Crystal, Space group, System, experiment, Theory, Remark, Result
Cd6SSe2Te3, "C2, no. 5", -, -, PET-OMAD-S (machine-learned potential), -, E_form -0.4 eV atom⁻¹
Pb2GeSn, "R3m, no. 160", -, -, PBE, -, lowest Γ-point phonon frequency excluding acoustic modes (imaginary reported as negative) 24.78 cm^-1
iridium dioxide, "P4_2/mnm, no. 136", -, -, LDA, -, K_0 331 GPa
Ga4AlPAs4, "Cm, no. 8", -, -, PBEsol, -, mean atomic volume 22 Å3/atom
zinc germanium nitride, "R3m, no. 160", -, -, PBE+D3(BJ), -, G_VRH 74.44 GPa; modulus of elasticity (Hill average) 191.8 GPa; C11 265.3 GPa; C12 111.1 GPa; C13 75.16 GPa; C33 303.5 GPa
As3N5, Imm2, "+2.4% biaxial strain in the (100) plane, other dimensions held", -, PBEsol, -, electron effective mass m* 0.25 m_0
sodium bismuth sulfide, "I4_1/amd, no. 141", -, -, r²SCAN, -, electron effective mass m* 0.16 m_0
EuO, Fm-3m, +0.5% uniaxial strain along [111], "unstrained EuO (rock salt, Fm-3m): ordered moment = 6.9 μB (for Eu)", LDA, -, average electron speed at the Fermi level 1.382 10⁵ m/s; maximum atom-resolved spin moment 6.667 μ_B
Fe3CoNi2, "C2/m, no. 12", under biaxial strain of +1% in the (001) plane, -, EAM (force field), -, strain-induced change in total energy 0.733 meV/atom; average in-plane stress (tensile positive) 0.877 GPa
Cd2SeTe, "R3m, no. 160", -, -, Stillinger-Weber (force field), without LO-TO splitting, highest optical phonon frequency at Γ 241 cm^-1
beta-Ge3N4, P63/m, +1% uniaxial strain along [0001], -, PBE, -, strain averaged over the two transverse directions -0.196 %
MgAgCu, "Imma, no. 74", uniaxial strain ε = -2% along [010], -, EAM (force field), -, mean atomic volume 17 Å3/atom
SrMnV2O8, "P2_1/m, no. 11", -, -, r²SCAN, -, magnetic moment per atom 0.2 μB/atom
NaRhGe3, "I4mm, no. 107", -, -, PBEsol, -, crystal density 5.981 g/cm³; mean NN distance 2.578 Å; cell parameter a 4.304 Å; lattice parameter c 10.30 Å; average Na-site bond length (17 nearest neighbors) 3.343 Å
BST50, "Pm, no. 6", -, -, PBE, -, electron effective mass m* 0.88 m_0
ZrTi5C2N2, "C2, no. 5", -, -, MACE-MPA-0 (machine-learned potential), -, G_VRH 96.50 GPa; modulus of elasticity (Hill average) 249.1 GPa; ν_VRH 0.291; longitudinal acoustic velocity (polycrystalline average) 7.912 km s⁻¹; transverse sound velocity v_t of the polycrystalline aggregate 4.297 km s⁻¹; Debye temperature from elastic constants 620.8 K
SnCdO2, "P4mm, no. 99", -, -, rev-vdW-DF2, -, mean atomic volume 19 Å3/atom
MoSSe, "P-6m2, no. 187", under biaxial strain of -1.6% in the (0001) plane, -, MACE-MPA-0+D3(BJ) (machine-learned potential), -, mean atomic volume 19 Å3/atom
SrCd3O4, "R-3m, no. 166", in the unit cell of SrCa3O4, -, PBE+D3(BJ), -, computed minimum vertical band gap 0.507 eV
Fe2Pd, I4/mmm, on the lattice of Fe2Ni, -, PBEsol, -, DOS near E_F (about ±0.2 eV) 1.278 states/eV per atom; average electron speed at the Fermi level 3.228 10⁵ m/s; DOS spin polarization near E_F -0.20 %; maximum atom-resolved spin moment 0.191 μ_B
Pd2Ni2SiGe3, "Pm, no. 6", under biaxial strain of +1% in the (001) plane, -, PW91, -, DOS near E_F (about ±0.2 eV) 0.334 states/eV per atom; strain-induced change in total energy 1.462 meV/atom; average in-plane stress (tensile positive) 1.559 GPa
TaNb3N4, "Pmm2, no. 25", -, -, PBEsol, -, E_form -1.4 eV atom⁻¹
beta-indium monoselenide, "P6_3/mmc, no. 194", "(0001)-plane biaxial strain: -4.5%, cell clamped out of plane", -, PET-OMAD-S+D3(BJ) (machine-learned potential), -, strain-induced change in total energy 35.41 meV/atom; average in-plane stress (tensile positive) -5.106 GPa
CoNiCu2, P3m1, -0.8% biaxial strain in the (0001) plane, -, PBEsol, -, mean atomic volume 11 Å3/atom